Q: What does HSE06 give for Na3LiMo2O6 (P-1)?
A: The sizes of the largest moments within atomic spheres (Mo) is 1.03 μB.

Task: estimate the r2SCAN result for monoclinic La3Pd4Si2 (C2/m).
Answer: elastic constant (C44) 19.8 GPa, elastic constant (C55) 33.4 GPa, elastic constant (C66) 14.3 GPa, elastic constant (C15) -10.1 GPa, elastic constant (C25) -18.2 GPa and elastic constant (C35) -7.9 GPa

Task: estimate the r2SCAN result for orthorhombic Ni5Ge3 (Cmmm).
Answer: states at the Fermi level 0.45 per eV per atom

Task: estimate the r2SCAN+rVV10 result for monoclinic C3H9BF3P (P2_1/m).
Answer: electrons per atom (filled shells, P 3p) 2.7, band centre from the valence band top (filled shells, P 3p) -3.64 eV, electrons per atom (filled shells, F 2p) 5.5 and band centre from the valence band top (filled shells, F 2p) -3.71 eV

Task: estimate the r2SCAN result for TaNb6Pt (Amm2).
Answer: volume 17.5 Å³/atom

Q: What does HSE06 give for trigonal PbMgTeO6 (P-31c)?
A: The calculated least direct gap is 1.82 eV, the calculated band gap with spin-orbit coupling is 1.70 eV and the calculated least direct gap with spin-orbit coupling is 1.85 eV.

Q: What does r2SCAN+rVV10 give for triclinic C30H39N3O7 (P1)?
A: The electrons per atom (filled shells, C 2p) is 2.8, the band centre from the valence band top (filled shells, C 2p) is -4.71 eV, the electrons per atom (filled shells, H 1s) is 0.7, the band centre from the valence band top (filled shells, H 1s) is -5.16 eV, the electrons per atom (filled shells, O 2p) is 4.5 and the band centre from the valence band top (filled shells, O 2p) is -3.47 eV.

Task: estimate the r2SCAN result for tetragonal CaNi2SiAs (I4mm).
Answer: states at the Fermi level 0.61 per eV per atom